First-principles data

* pseudomorphic V on Ir(110): GGA-PBEsol (remark: the same calculation in r2SCAN+rVV10 missed its lab check on wetting) incremental formation energy per atom of layer 1 vs. unstrained bulk metal (negative values indicate wetting) -1.11 eV, ΔE per atom for adding monolayer 2 from unstrained bulk metal 0.35 eV, ΔE per atom for adding monolayer 3 from unstrained bulk metal -0.24 eV, change in surface energy on adding the first monolayer, relative to the bulk metal -1.71 J/m², subsurface burial energy of the first monolayer, per atom (negative if burial is favored) -0.18 eV
* amorphous oxide of In and Zn in the atomic ratio 1:5, Zn atom (neighbours O at 1.95, 2.02, 2.02 and 2.11 Å; H at 1.69 Å; nearest metal Zn at 2.95 Å; 1.69 Å from the defect) at interstitial H (charge 0; as H on metal; nearest metals Zn at 1.7 Å, Zn at 1.7 Å, Zn at 2.4 Å, Zn at 2.7 Å and Zn at 2.8 Å): LAK on r2SCAN geometries (remark: a learned potential made the glass; the isotropic part lacks core polarization; this form is never the stable one in HSE06) ⁶⁷Zn isotropic hyperfine parameter A_iso -40.1 MHz, smallest-magnitude principal component of the zinc-67 hyperfine interaction -21.3 MHz, ⁶⁷Zn hyperfine principal value (intermediate in magnitude) -37.3 MHz, ⁶⁷Zn hyperfine principal value (largest in magnitude) -61.7 MHz
* Sm-substituted polar orthorhombic Hf0.5Zr0.5O2 with Sm on 12.5% of cation sites and 3.12% of the O sites vacant to compensate it, cell and ions relaxed to zero stress, single Hf14Zr14Sm4O62 SQS cell, single-domain state, 1 along the long axis, 3 along P measured from the fluorite phase: r2SCAN+rVV10 (remark: not checked against measurements; the polar phase is strongly distorted; functionals disagree widely) e33 piezoelectric coefficient 0.08 C m⁻²
* Cu2O(100) with 5.6×10¹⁴ cm⁻² bridging OH (copper native oxide model), reaction O-H* + HfCl4 → O-HfCl3* + HCl at a full inhibitor layer of aniline (bound by aniline + OH* → C6H6N* + H2O; 4.2 per nm²), 1.43 nm² periodic slab, gas held at 10 Pa: transition-state theory on optB88-vdW//r2SCAN+rVV10 (remark: not checked against measurements; with estimated vibrations) common logarithm of the forward reaction rate coefficient (per second, from the adsorbed state) at 250 °C -5.3
* TS(IrCl(CO)3 + SiH4 → Ir(SiH3)(CO)3 + HCl, gas-phase silylation), singlet pathway, elementary step 1 of 2: ωB97X-D3(BJ) imaginary-mode wavenumber (magnitude) 120 1/cm, Ir–H bond length (additional bond between the reactants) 1.80 Å, Ir-H Mayer bond order (extra bond between the reactants) 0.25, sum of Hirshfeld atomic charges Σq over the fragment from reactant 1 -0.01 e
* gaseous Mo(NH2)4: PBE0-D3(BJ) central-atom-to-ligand Mo-N distance 1.925 Å, IAO atomic charge at the Mo centre 1.24 e, Q_Bader of the central Mo 1.99 e
* rocksalt MgO, (F(O) + V(Mg)) complex, ground-state configuration in each charge state: HSE (remark: not checked against measurements) lowest principal value of the defect elastic dipole, q = -1, Fermi energy at the valence-band maximum (expansion positive) 1.3 eV, second-largest principal value of the elastic dipole tensor P_ij at q = -1 with the Fermi level at the valence band edge (positive sign for expansion) 3.6 eV, largest principal elastic dipole component, q = -1, Fermi level referenced to and set at the VBM (positive sign for lattice dilation) 3.6 eV
* Al(CH3)3Br(ads) → Al(CH3)2Br(ads) + CH3(ads) on mixed-terminated (Al/Sc) Al3Sc(111): harmonic transition-state theory on rev-vdW-DF2 (remark: this method missed its lab check on barriers; an adsorbate has partly split; an earlier saddle may be higher) log₁₀ of the forward rate constant k_f (s⁻¹) at 200 °C 8.5, log₁₀ of the forward rate constant k_f (s⁻¹) at 300 °C 9.0, log₁₀ of the forward rate constant k_f (s⁻¹) at 400 °C 9.4